First-principles data

In2AlGaO6 (R3) (-2% biaxial strain in the (0001) plane) was studied in SevenNet-0 (machine-learned potential), where its elastic strain energy equals 10.31 meV atom⁻¹ and its average in-plane normal stress (+ tensile, − compressive) equals -7.591 GPa.
Within GGA-PBEsol, barium calcium tungstate (Ba2CaWO6) (I4/m) (+2.4% biaxial strain in the (110) plane) is found to have an elastic strain energy of 12.13 meV atom⁻¹ and an average in-plane normal stress (+ tensile, − compressive) of 5.519 GPa.
Within PET-OMat-S (machine-learned potential), HfTiNbN3 (I4mm) (+1.5% biaxial strain in the (110) plane) is found to have an elastic strain energy of 8.904 meV atom⁻¹ and an average in-plane normal stress (+ tensile, − compressive) of 8.135 GPa.
Within PET-OMAD-S (machine-learned potential), an ultrathin sheet of tin diselenide (SnSe2) (+6% biaxial strain in its plane) is found to have an elastic strain energy of 61.26 meV atom⁻¹ and an average in-plane stress σ_2D (+ tensile, − compressive) of 3.427 N/m.
Na2TaNbO6 (R3) (+1% biaxial strain in the (0001) plane) was studied in GGA-PBE, where its elastic strain energy equals 2.094 meV atom⁻¹ and its average in-plane normal stress (+ tensile, − compressive) equals 2.754 GPa.
InGaAsSb (P3m1) (-3.6% biaxial strain in the (0001) plane, other dimensions held) was studied in MACE-MPA-0 (machine-learned potential), where its elastic strain energy equals 27.37 meV atom⁻¹ and its average in-plane normal stress (+ tensile, − compressive) equals -4.289 GPa.
YIn2N3 (Immm) (+1.6% biaxial strain in the (001) plane, other dimensions held) was studied in PET-OMat-S (machine-learned potential), where its elastic strain energy equals 7.995 meV atom⁻¹ and its average in-plane normal stress (+ tensile, − compressive) equals 5.506 GPa.
Within r2SCAN+D3(BJ), senarmontite (antimony trioxide) (+1% biaxial strain in the (001) plane, other dimensions held) is found to have an elastic strain energy of 0.293 meV atom⁻¹ and an average in-plane normal stress (+ tensile, − compressive) of 0.603 GPa.
Within PET-OMat-S+D3(BJ) (machine-learned potential), InGa3Te2Se2 (P3m1) (+2% biaxial strain in the (0001) plane) is found to have an elastic strain energy of 6.145 meV atom⁻¹ and an average in-plane normal stress (+ tensile, − compressive) of 1.652 GPa.
A15 Ti3Pt (+3% uniaxial strain along [111]) was studied in MEAM (force field), where its elastic strain energy equals 4.488 meV atom⁻¹ and its uniaxial normal stress (compression negative) equals 3.012 GPa.
brizziite (sodium antimonate) (-1% biaxial strain in the (0001) plane) was studied in LDA, where its elastic strain energy equals 2.355 meV atom⁻¹ and its average in-plane normal stress (+ tensile, − compressive) equals -2.917 GPa.
Within r²SCAN, TiWO5 (Pmn21) (+2% uniaxial strain along [010]) is found to have an elastic strain energy of 2.430 meV atom⁻¹ and a uniaxial normal stress (compression negative) of 2.711 GPa.
Within MACE-MPA-0 (machine-learned potential), ZrW2 (Fd-3m) (-3.6% biaxial strain in the (001) plane, other dimensions held) is found to have an elastic strain energy of 86.50 meV atom⁻¹ and an average in-plane normal stress (+ tensile, − compressive) of -22.86 GPa.
Within PET-OMAD-S+D3(BJ) (machine-learned potential), rock salt silver iodide (+1.6% biaxial strain in the (001) plane) is found to have an elastic strain energy of 3.867 meV atom⁻¹ and an average in-plane normal stress (+ tensile, − compressive) of 1.454 GPa.
Within rigid-ion Morse (force field), SnSiGeO6 (P1) (-1.5% biaxial strain in the (001) plane) is found to have an elastic strain energy of 1.173 meV atom⁻¹ and an average in-plane normal stress (+ tensile, − compressive) of -0.777 GPa.
Within GGA-PBEsol, Ge15Si (Pm) (-3% uniaxial strain along [010]) is found to have an elastic strain energy of 7.806 meV atom⁻¹ and a uniaxial normal stress (compression negative) of -3.815 GPa.
Within GGA-PBE, silicon carbide (SiC) (Imm2) (-3% biaxial strain in the (001) plane) is found to have an elastic strain energy of 24.70 meV atom⁻¹ and an average in-plane normal stress (+ tensile, − compressive) of -12.19 GPa.
Al2PAs (P-4m2) (+2.4% biaxial strain in the (001) plane, other dimensions held) was studied in GFN1-xTB (tight binding), where its elastic strain energy equals 11.08 meV atom⁻¹ and its average in-plane normal stress (+ tensile, − compressive) equals 3.234 GPa.
Within PBE+D3(BJ), TaWMo2Se8 (Pmm2) (+2.25% shear strain between [100] and [001]) is found to have an elastic strain energy of 2.238 meV atom⁻¹ and a τ_shear of 1.567 GPa.
Within r²SCAN, In4GaAs5 (Imm2) (+0.75% shear strain between [010] and [100]) is found to have an elastic strain energy of 0.104 meV atom⁻¹ and a τ_shear of 0.159 GPa.
NaLiNb2O6 (R3) (+2% uniaxial strain along [0001]) was studied in PET-OMAD-S+D3(BJ) (machine-learned potential), where its elastic strain energy equals 2.375 meV atom⁻¹ and its uniaxial normal stress (compression negative) equals 3.341 GPa.
Within GGA-PBE, SnSi7 (Pm) (-0.75% biaxial strain in the (100) plane) is found to have an elastic strain energy of 1.512 meV atom⁻¹ and an average in-plane normal stress (+ tensile, − compressive) of -1.482 GPa.
Pd3Ag3Sn2 (Pmm2) (+3% biaxial strain in the (001) plane) was studied in GGA-PBE (remark: doubtful), where its elastic strain energy equals 10.60 meV atom⁻¹.
Within rigid-ion Morse (force field), MgZnO2 (P-4m2) (+1.5% shear strain between [100] and [001]) is found to have an elastic strain energy of 0.523 meV atom⁻¹ and a τ_shear of 0.940 GPa.
Within rigid-ion Morse (force field), GeSi3O8 (C2) (+1.6% biaxial strain in the (001) plane) is found to have an elastic strain energy of 0.804 meV atom⁻¹ and an average in-plane normal stress (+ tensile, − compressive) of 0.497 GPa.
Ga2AlInAsBi3 (Cm) (+1% uniaxial strain along [010]) was studied in GGA-PBEsol, where its elastic strain energy equals 0.449 meV atom⁻¹ and its uniaxial normal stress (compression negative) equals 0.499 GPa.
Within SevenNet-l3i5 (machine-learned potential), In2GaAlSb4 (Pmm2) (+2% biaxial strain in the (001) plane) is found to have an elastic strain energy of 4.134 meV atom⁻¹ and an average in-plane normal stress (+ tensile, − compressive) of 0.994 GPa.
Within SevenNet-l3i5 (machine-learned potential), AgCd2FeTe4 (Cm) (+2% biaxial strain in the (001) plane) is found to have an elastic strain energy of 3.121 meV atom⁻¹ and an average in-plane normal stress (+ tensile, − compressive) of 0.756 GPa.
Within MACE-MPA-0 (machine-learned potential), 4H-germanium carbide (P6_3mc) (+1% biaxial strain in the (0001) plane) is found to have an elastic strain energy of 3.368 meV atom⁻¹ and an average in-plane normal stress (+ tensile, − compressive) of 4.323 GPa.
Cu2ZnO4 (I4_1/amd) (-1.5% biaxial strain in the (100) plane) was studied in MACE-MPA-0+D3(BJ) (machine-learned potential), where its elastic strain energy equals 2.616 meV atom⁻¹ and its average in-plane normal stress (+ tensile, − compressive) equals -2.446 GPa.
CuAu-I AlGaAs2 (+1.5% biaxial strain in the (110) plane) was studied in GGA-PBE, where its elastic strain energy equals 3.349 meV atom⁻¹ and its average in-plane normal stress (+ tensile, − compressive) equals 1.529 GPa.
Sn2Mo2N5F5 (Pm) (+0.75% shear strain between [001] and [010]) was studied in GGA-PBEsol (remark: doubtful: the cells may differ in a second way, such as a distortion that only some of them made, so their differences needn't come from the stated change), where its elastic strain energy equals -20.12 meV atom⁻¹ and its τ_shear equals 0.087 GPa.